Calculated properties

compound & system & method & remark & shift in bulk-based ionization potential from the bare-slab value (averaged over both surfaces) [eV] \\
\hline
a free-standing (011) film of 8 cation layers cut from monoclinic (P21/c) ZrO2 & with 1 × (3 O replaced by 2 N) on each face per 38 Å² cell & HSE06 on r²SCAN+rVV10 geometries & not checked against measurements & -1.06 \\